In2PtPdSr (P4/nmm) | r2SCAN | DOS at EF: 0.48 per eV per atom